DFT results

According to PET-OMAD-S (machine-learned potential), Y2Cu4Sb5 (No. 139) has an isotropic shear modulus μ (Hill approximation) of 24.24 GPa, a polycrystalline Young's modulus (Hill) of 65.98 GPa, an elastic stiffness coefficient c11 of 126.3 GPa, an elastic stiffness coefficient c12 of 55.00 GPa, an elastic stiffness coefficient c13 of 64.18 GPa and an elastic stiffness coefficient c33 of 95.73 GPa.